Calculated properties

- CsBi(CO₃)₂ [P1̄, triclinic]: DFT-HSE06 calculated least direct gap 5.20 eV
- Na₇Ca₂Pd [P4/mmm, tetragonal]: DFT-r2SCAN net moment 0.00 μB/atom
- ZnGaGeN₃ [P2, monoclinic], ISPIN = 1: DFT-HSE06 volume 11.4 Å³/atom
- CuCmO₂ [R3̄m, rhombohedral], temperature: 300, grain: 50: Boltzmann equation in r2SCAN+U (remark: without scattering by spins) mean lattice thermal conductivity at 300 K by the Boltzmann equation in r2SCAN+U 4.54 W/(m K), lattice thermal conductivity in its worst direction at 300 K by the Boltzmann equation in r2SCAN+U 4.50 W/(m K), ratio of the best direction's lattice thermal conductivity to the worst's at 300 K by the Boltzmann equation in r2SCAN+U 1.02, mean lattice thermal conductivity in r2SCAN+U at 300 K in grains of 50 nm 3.1 W/(m K)